First-principles data

We ran r2SCAN+rVV10 on the (100) orthorhombic Be1 I2 surface (space group Ibam, no. 72) and found that its specific surface energy is 0.12 J/m².
When the (001) tetragonal As4 F1 O8 Ta1 surface (space group P4mm, no. 99) is calculated with r²SCAN, the specific surface energy is 0.23 J/m².